| compound | space group | case | functional | remark | minimum swap energy ΔE_swap over pairs of unlike atoms [eV] |
|---|---|---|---|---|---|
| Mn₃ZnC | Pm3̄m | - | r²SCAN | - | 1.30 |
| Ni₇Pd | Fm3̄m | - | r²SCAN | - | -0.26 |
| A15 Nb₃Ga | Pm3̄n | - | r²SCAN | - | -0.09 |
| Ge₃TeSe₂ | P3m1 | - | r2SCAN+rVV10 | - | 1.25 |
| Sc₃SiSe₂ | C2/c | - | r2SCAN+rVV10 | - | 6.10 |
| LiIr₄Al₃ | I4/mmm | - | r²SCAN | - | 0.17 |
| LiBeAs | P4/nmm | - | r²SCAN | - | 1.65 |
| Nb₆Si₅ | Ibam | - | r²SCAN | - | 3.40 |
| HfZr₂N₄ | Cmcm | - | r²SCAN | - | -0.26 |
| sulvanite (Cu₃VS₄) | - | - | r²SCAN | - | 2.85 |
| InAsO₃ | Pnma | elements: metals | r²SCAN | - | 1.59 |
| ThPd2Si2 | I4/mmm | - | r²SCAN | - | 1.59 |
| KBiO₂ | C2/c | - | r²SCAN | - | 1.20 |
| Gd₃Ni₆Al₂ | Im3̄m | - | r²SCAN | - | 1.08 |
| HgSb₂ | P3̄m1 | - | r2SCAN+rVV10 | - | 0.42 |
| SrInP | Pnma | elements: metals | r²SCAN | - | 2.01 |
| Fe₇Pt | Im3̄m | - | r²SCAN | - | -0.05 |
| Ca6Cu2Sn7 | C2/m | - | r²SCAN | - | 0.85 |
| Ag3SnTe3 | R-3 | - | r²SCAN | another defect is cheaper | 0.55 |
| Cu₂In₂SeS₃ | C2 | - | r²SCAN | - | 0.92 |
| CuCdAlS₃ | C222₁ | elements: metals | HSE | - | 0.23 |
| AgCuCdGeSe4 | I-4 | elements: metals | r2SCAN+rVV10 | - | 0.22 |
| Cu₂HgSnTe₂S₂ | P1 | elements: metals | r2SCAN+rVV10 | - | 0.13 |
| half-Heusler magnesium silver antimonide | - | - | r²SCAN | - | 0.97 |
| GaAl2N3 | Cm | - | r²SCAN | - | -0.05 |
| Mg₄GeN₄ | P1̄ | - | HSE | - | 1.70 |
| Cu₃MnTe₄ | P4̄3m | - | r2SCAN+rVV10 | - | 0.43 |
| Fe₂Be₃B | R3̄m | - | r²SCAN | - | 0.00 |
| Cd₃BeTe₄ | P4̄3m | elements: metals | r²SCAN | - | 0.00 |
| Fe₃Ni₂ | P4/mmm | - | r²SCAN | - | 0.35 |
| Ag₂CdSnSeS₃ | Pc | elements: metals | r²SCAN | - | 0.21 |
| Ag2InGaS4 | I-4 | - | r²SCAN | - | 0.09 |